| compound | space group | functional | remark | excess enthalpy over a mechanical mixture of P6̄2m HfRuB and P6̄2m HfCoB [meV/atom] |
|---|---|---|---|---|
| Ru₂CoHf₃B₃ | No. 38 | PW91 | doubtful: it includes the strain energy of another functional's geometry | 5.818 |